Crystal & System & Method & Remark & Minimum bond distance r$_{min}$(Si–Si) [angstrom] & Length of the longest silicon–silicon bond [angstrom] & Interatomic distance of the Si-Cl bond (substrate to adsorbate) [angstrom] \\
\hline
Si(111):F with a single F on every topmost Si atom & surface Si atom (bonded to 3 Si, and to Cl of the adsorbate; 1.6 Å below the adsorbate-free surface's top heavy atom) beside reacted AlMe2Cl (turned into C2H6AlClF (with F from the slab, on Si)), coverage 0.87 per nm² & r²SCAN+rVV10 & an idealized termination; other products may be lower & 2.33 & 2.35 & 2.14 \\